First-principles data

Compound	System	Method	Remark	Change in adsorption energy relative to the clean surface (positive = weaker binding) [eV]
Ru(chd)(CO)3 adsorbed on Ru(10-15) precovered with 11.8 H per nm²	1.69 nm² cell, chd: 1,3-cyclohexadiene	optB88-vdW//rev-vdW-DF2	the same calculation in rev-vdW-DF2 missed its lab check on clean surfaces; an adsorbed state may be short-lived; it may split as it lands; it binds differently on the clean surface	2.15
CH2OH adsorbed on Mo(110) precovered with 1.1 PhMe per nm²	1.75 nm² cell	r2SCAN+rVV10//rev-vdW-DF2	the same calculation in rev-vdW-DF2 missed its lab check on clean surfaces; the clean surface's cell may differ in width	0.25